Compound; Case; Functional; Remark; ¹⁷O QCC (C_Q) [MHz]
amorphous In-Zn oxide (In:Zn = 2:1); "O atom (bonded to 2 In and 2 Zn; 3.80 Å from the defect) at an O vacancy (charge +2; the missing O was bonded to 3 In and 1 Zn; nearest metals In at 2.3 Å, Zn at 2.4 Å, In at 2.7 Å, In at 2.8 Å and In at 3.0 Å)"; HSE06 on r2SCAN geometries; "such values missed their lab check; a learned potential made the glass; includes a lasting rearrangement of the glass"; 2.92
amorphous In-Ga-O with In:Ga = 2:1; "O atom (bonded to 3 In and 1 Ga; 3.82 Å from the defect) at an O vacancy holding two H (charge +2; as one H on metal and a hydroxyl; the missing O was bonded to 1 In and 2 Ga; nearest metals Ga at 2.0 Å, Ga at 2.1 Å, In at 2.4 Å, In at 3.0 Å and Ga at 3.7 Å)"; HSE06 on r2SCAN geometries; "such values missed their lab check; a learned potential made the glass"; -3.72